DFT results

| crystal | space group | functional | net magnetic moment μ [μB per atom] |
|---|---|---|---|
| PtAu$_{18}$Al$_{18}$S$_{35}$ | P3m1, trigonal | B3LYP | 0.0 |
| Zn$_2$Ta$_2$Mo$_3$N$_8$ | Cmcm, orthorhombic | r²SCAN | 0.0 |
| ZrTa$_2$SnC$_2$ | R3m, rhombohedral | GGA-PBEsol | 0.0 |
| Cs2Zr9Ru12Al5Bi2 | P-4m2 | GGA-PBEsol | 0.0 |
| NbRuSi2 | Pnma | LDA | 0.0 |
| V$_{13}$S$_{27}$ | P-1, triclinic | r²SCAN | 0.5 |
| CaCdP$_2$S$_6$ | C2, monoclinic | r2SCAN+rVV10 | 0.0 |
| TlYS$_2$ | R-3m, rhombohedral | r2SCAN+rVV10 | 0.0 |